{"compound": "Be₂F₃I", "space_group": "#8", "method": "PET-MAD-S 1.6+D3(BJ) (machine-learned potential)", "wavenumber of the lowest-lying optical phonon at the Brillouin zone centre (negative if imaginary) [cm-1]": 64.15}
{"compound": "Cd₂Mg₂STe₃", "space_group": "#8", "system": "-3.6% biaxial strain in the (001) plane", "method": "PBEsol", "wavenumber of the lowest-lying optical phonon at the Brillouin zone centre (negative if imaginary) [cm-1]": 25.53}